| Crystal | Space group | Functional | Result |
|---|---|---|---|
| NaGd2OsO6 | P21/c, #14 | DFT-r2SCAN | Os–O nearest-neighbor distance 1.96 Å; Na–O nearest-neighbor distance 2.25 Å; Gd–O nearest-neighbor distance 2.26 Å |
| CaBi2PtO6 | R3, #146 | DFT-r2SCAN | Pt–O nearest-neighbor distance 1.98 Å; Ca–O nearest-neighbor distance 2.22 Å; Bi–O nearest-neighbor distance 2.33 Å |
| PrCoAl4 | Pmma, #51 | DFT-r2SCAN | Co–Al nearest-neighbor distance 2.29 Å; Pr–Co nearest-neighbor distance 3.00 Å |
| Sr3As4S9 | Pna21, #33 | DFT-r2SCAN | As–S nearest-neighbor distance 2.17 Å; Sr–S nearest-neighbor distance 3.01 Å |